## Sb3 Se4 [R-3m, #166]
r²SCAN+D4 results
remark: doubtful: it includes the strain energy of another functional's geometry
formation energy from the elements: -0.17 eV atom⁻¹

## Be1 Cd3 Se1 Te3 [Cm, #8]
DFT (PBEsol) results
formation energy from the elements: -0.37 eV atom⁻¹

## As3 Hg3 Pb2 Sb3 Sn1 [Cm, #8]
r2SCAN meta-GGA results
formation energy from the elements: 0.05 eV atom⁻¹

## Pb1 S2 Se2 Zn3 [Cmm2, #35]
PBEsol+D3 results
remark: doubtful: it includes the strain energy of another functional's geometry
formation energy from the elements: -0.58 eV atom⁻¹

## Pb6SSeTe4 [Cm]
SCAN+rVV10 results
remark: doubtful: it includes the strain energy of another functional's geometry
formation energy from the elements: -0.43 eV atom⁻¹

## Y2TaNbO8 [P2]
SevenNet-l3i5 (machine-learned potential) results
formation energy from the elements: -3.17 eV atom⁻¹

## Al2 In5 N3 Sb4 [R3m, #160]
PET-OMAD-S (machine-learned potential) results
formation energy from the elements: 0.22 eV atom⁻¹

## As2 Au3 Lu1 [C2/m, #12]
optPBE-vdW results
remark: doubtful: it includes the strain energy of another functional's geometry
formation energy from the elements: -0.27 eV atom⁻¹

## ordered Cd0.25Zn0.75Pt [I4/mmm, #139]
MACE-MPA-0 (machine-learned potential) results
formation energy from the elements: -0.49 eV atom⁻¹

## Au1 Ga6 Sr1 [P4/mmm, #123]
rSCAN results
formation energy from the elements: -0.39 eV atom⁻¹

## Ag2 As1 Ca3 P3 [Cm, #8]
BEEF-vdW results
formation energy from the elements: -0.66 eV atom⁻¹

## Ag2 C2 Mg1 O6 [R-3, #148]
MACE-MPA-0 (machine-learned potential) results
formation energy from the elements: -1.46 eV atom⁻¹

## Ca1 S1 Se1 Sr1 [R3m, #160]
RPA@r²SCAN results
remark: doubtful: it includes the strain energy of another functional's geometry
formation energy from the elements: -2.42 eV atom⁻¹

## Ba1 Ge2 Y1 [Cmcm, #63]
r2SCAN meta-GGA results
formation energy from the elements: -0.78 eV atom⁻¹

## ordered Cd0.125Zn0.875S [P3m1, #156]
HSE06 hybrid DFT results
formation energy from the elements: -0.90 eV atom⁻¹

## Y4AsC2Se [P2/m]
PET-MAD-S 1.6 (machine-learned potential) results
formation energy from the elements: -1.18 eV atom⁻¹

## Cu4 Zn3 [Immm, #71]
PET-OMAD-S (machine-learned potential) results
formation energy from the elements: -0.10 eV atom⁻¹

## CdSn3Se2Te2 [R3m]
SevenNet-0 (machine-learned potential) results
formation energy from the elements: -0.39 eV atom⁻¹

## manganese aluminum boride MAB phase
WC results
remark: doubtful: it includes the strain energy of another functional's geometry
formation energy from the elements: -0.49 eV atom⁻¹

## Ag4 La3 O4 S4 Sb1 [I4mm, #107]
DFT (PBEsol) results
formation energy from the elements: -1.73 eV atom⁻¹

## Co2 Mg1 O3 [Cmmm, #65]
DFT (PBEsol) results
formation energy from the elements: -1.21 eV atom⁻¹

## Al2 Cu1 Ti3 [P-3m1, #164]
RPA@r²SCAN results
formation energy from the elements: -0.24 eV atom⁻¹

## Al5 Ga1 In1 Sb7 [R3m, #160]
r2SCAN meta-GGA results
formation energy from the elements: -0.25 eV atom⁻¹

## La2 O6 Pb1 Zn1 [R-3, #148]
DFT (PBEsol) results
formation energy from the elements: -2.31 eV atom⁻¹